DFT results

| crystal | system | functional | remark | shortest bond from adsorbate H to surface Ga [Å] | largest change in B-H bond length on adsorption [Å] |
|---|---|---|---|---|---|
| B₂H₆ adsorbate on a bare β-Ga₂O₃(010) slab | molecular adsorbate, areal density 0.73 nm⁻² | r²SCAN+rVV10 | the surface is metastable, as it has a lower form; at best metastable, as a reacted form is lower in r2SCAN+rVV10 | 1.99 | 0.034 |